First-principles data

At the LAK on r2SCAN geometries level, an O atom (neighbours Zn at 1.95 Å (which has 4 O), In at 2.07 Å (5 O), In at 2.08 Å (4 O); 2.57 Å from the defect) at an O vacancy holding two H (charge 0; as two H on metals; the missing O was bonded to 2 In, 1 Ga and 1 Zn; nearest metals Ga at 1.7 Å, Zn at 2.0 Å, In at 2.2 Å, In at 2.6 Å and Zn at 3.3 Å) in amorphous InGaZnO4 (cooled at 3 K/ps) (remark: such values missed their lab check; a learned potential made the glass) shows a ¹⁷O C_Q of 5.73 MHz and a quadrupole asymmetry parameter η of 0.56. According to r2SCAN+rVV10, a C atom (bonded to 3 H and In; C-In 2.18 Å; one of 2 alike) of intact adsorbed InMe3 on amorphous SiO2 with 4.1 OH per nm² (coverage 0.69 per nm²) (remark: one small patch, and a learned potential made the glass; the surface is metastable, as it has a lower form) has a C–H bond length of 1.09 Å and a height h above the top non-H atom of the adsorbate-free slab of 1.3 Å.